Computed values

At the r2SCAN+SOC level, HfW₂AlN₄ (P3m1) shows a formation enthalpy of -0.69 eV per atom. According to HSE06 hybrid DFT, MgZr₄Cu (P4/mmm) has a formation enthalpy of -0.06 eV per atom. According to PET-OMat-S (machine-learned potential), Ta3Si4 (I4/mmm) has a formation enthalpy of -0.34 eV per atom. According to DFT (PBEsol), HgZn₂S₃ (Imm2) has a formation enthalpy of -0.60 eV per atom.